DFT results

| Formula | Symmetry | System | Functional | Result |
|---|---|---|---|---|
| cubic cobalt silicide CoSi2 | Fm-3m, cubic | CaF2-type, uniaxial tensile stress along [111] superimposed on a fixed hydrostatic pressure of 8 GPa, other stresses relaxed, stress and strain measured from the pressurized state | DFT-r2SCAN | bond length d of the most stretched Si–Si pair at a tensile strain of 9.4% 2.822 Å |
| Si | Fd-3m, cubic | ordered B-for-Si substitution (1 per 8 Si sites), neutral Si7B supercell, space group P-43m, (111)[11-2] shear, all other stress components relaxed | DFT-r2SCAN | length of the most stretched Si–Si bond at 36.8% shear strain 2.560 Å; length of the most stretched Si–Si bond at 38.5% shear strain 3.117 Å |
| tetragonal molybdenum silicide MoSi2 | I4/mmm, tetragonal | C11b-type, under equal biaxial tensile strains in (110), zero stress normal to the plane | DFT-r2SCAN | interatomic distance of the Si-Si neighbours stretched most by the load at 0% biaxial strain 2.628 Å; interatomic distance of the Si-Si neighbours stretched most by the load at 0.8% biaxial strain 2.651 Å; interatomic distance of the Si-Si neighbours stretched most by the load at 2% biaxial strain 2.686 Å; interatomic distance of the Si-Si neighbours stretched most by the load at 4% biaxial strain 2.746 Å; interatomic distance of the Si-Si neighbours stretched most by the load at 6% biaxial strain 2.808 Å; interatomic distance of the Si-Si neighbours stretched most by the load at 8% biaxial strain 2.871 Å |
| tetragonal tungsten silicide WSi2 | I4/mmm, tetragonal | C11b structure, [100] tension at a constant hydrostatic pressure of 4 GPa, other stress components relaxed, stress and strain relative to the hydrostatic state | DFT-r2SCAN | bond length d of the most stretched Si–Si pair at a tensile strain of 12.5% 2.712 Å |